Computed values

At the DFT (r2SCAN) level, tetragonal Fe5VSc2B2 (space group No. 127) shows a formation energy of -0.19 eV/atom.
At the r²SCAN+rVV10 level, triclinic C15H19NO5 (space group No. 2) shows a formation energy of -0.24 eV/atom.
At the DFT (r2SCAN) level, monoclinic Sn2GaIn2 (space group No. 12) shows a formation energy of 0.13 eV/atom.
According to r²SCAN+U, triclinic FeCr2Ti3P6O24 (space group No. 1) has a formation energy of -2.60 eV/atom.
According to r²SCAN+rVV10, Cs3RbAg2P2 (space group Pm) has a formation energy of -0.43 eV/atom.
At the DFT (r2SCAN) level, orthorhombic Co6WTi (space group No. 65) shows a formation energy of -0.01 eV/atom.
According to DFT (r2SCAN), orthorhombic Ir3Co5 (space group No. 65) has a formation energy of 0.06 eV/atom.
According to DFT (r2SCAN), tetragonal Pd5Y2Si2 (space group No. 123) has a formation energy of -0.97 eV/atom.
At the DFT (r2SCAN) level, Ti2CoNiPt2Al2 (space group P-4m2) shows a formation energy of -0.86 eV/atom.
At the r²SCAN+U level, triclinic Mn5SnP6O24 (space group No. 1) shows a formation energy of -2.30 eV/atom.
According to DFT (r2SCAN), rhombohedral Rh3Pu2Si (space group No. 166) has a formation energy of -0.90 eV/atom.
According to DFT (r2SCAN), Fe2RhAu (space group Pmmm) has a formation energy of -0.03 eV/atom.
At the DFT (r2SCAN) level, monoclinic Cr5HgSe8 (space group No. 12) shows a formation energy of -0.73 eV/atom.
At the DFT (r2SCAN) level, Y4Mg3In (space group R-3m) shows a formation energy of -0.27 eV/atom.
At the DFT (r2SCAN) level, Ti5MoMn6 (space group Immm) shows a formation energy of -0.09 eV/atom.
At the r²SCAN+rVV10 level, monoclinic BaAs3 (space group No. 14) shows a formation energy of -0.77 eV/atom.
At the DFT (r2SCAN) level, tetragonal RhMnRbAs2 (space group No. 119) shows a formation energy of -0.58 eV/atom.
According to r²SCAN+U, hexagonal Mo3Zn2O8 (space group No. 186) has a formation energy of -1.85 eV/atom.
According to DFT (r2SCAN), KSmP2S7 (space group P21/c) has a formation energy of -1.07 eV/atom.
According to DFT (r2SCAN), tetragonal SnPt5Si (space group No. 123) has a formation energy of -0.57 eV/atom.
According to r²SCAN+rVV10, trigonal SnGeSe3 (space group No. 162) has a formation energy of -0.34 eV/atom.
At the r²SCAN+rVV10 level, monoclinic C16H17N5O2 (space group No. 9) shows a formation energy of -0.12 eV/atom.
According to r²SCAN+rVV10, monoclinic OsBr6Cl (space group No. 15) has a formation energy of -0.14 eV/atom.
According to DFT (r2SCAN), Na2CaThF8 (space group I-4m2) has a formation energy of -3.93 eV/atom.
According to r²SCAN+rVV10, trigonal SmSrNaCl6 (space group No. 163) has a formation energy of -2.62 eV/atom.
According to r²SCAN+rVV10, monoclinic TiUNa2Te4 (space group No. 10) has a formation energy of -1.05 eV/atom.
At the DFT (r2SCAN) level, orthorhombic AlPdSm (space group No. 62) shows a formation energy of -0.89 eV/atom.
At the DFT (r2SCAN) level, rhombohedral Co6Nb4Ta3 (space group No. 166) shows a formation energy of -0.11 eV/atom.
At the r²SCAN+U level, rhombohedral PtCoLa2O6 (space group No. 148) shows a formation energy of -2.46 eV/atom.
At the r²SCAN+U+rVV10 level, cubic MoNaFr2I6 (space group No. 225) shows a formation energy of -1.20 eV/atom.
According to r²SCAN+rVV10, monoclinic Ce2TlNa3Se6 (space group No. 12) has a formation energy of -1.51 eV/atom.
According to DFT (r2SCAN), tetragonal Ga3Rh2Ru (space group No. 123) has a formation energy of -0.63 eV/atom.